[HSE06 on r2SCAN geometries] a-InGaO (In:Ga = 3:1), Ga atom (neighbours O at 1.89, 1.89, 1.91 and 1.99 Å; H at 1.86 Å; nearest metal In at 3.10 Å; 1.86 Å from the defect) at an O vacancy holding two H (charge +2; as one H on metal and a hydroxyl; the missing O was bonded to 3 In and 1 Ga; nearest metals Ga at 2.0 Å, In at 2.1 Å, In at 2.2 Å, In at 2.4 Å and In at 3.6 Å) (remark: such values missed their lab check; a learned potential made the glass): quadrupole coupling C_Q of ⁷¹Ga = 19.6 MHz, field-gradient asymmetry η = 0.40